| crystal | space group | system | theory | remark | result |
|---|---|---|---|---|---|
| Cs₂HgGeCl₆ | Amm2 | neutral Cuᵢ defect, relative to the pure elements, supercell of 30 atoms | DFT (PBEsol) | - | formation energy 1.56 eV |
| Ta₃Ti₂C₅ | C2/m | neutral V_Ta defect (site 1 of 2), supercell size: 30 atoms | PW91 | - | density of states within about 0.4 eV of the Fermi level 0.249 states/eV per atom |
| In₂GaSb₃(112̄0) slab | P3m1 | d_slab = 9.0 Å | DFT (PBE) | doubtful: it includes the strain energy of another functional's geometry | surface energy 0.37 J/m2 |
| In₃Ga₃AlBN₈ | Cm | - | PET-MAD-S 1.6 (machine-learned potential) | - | highest zone-centre vibration of the computed cell 1030 cm⁻¹ |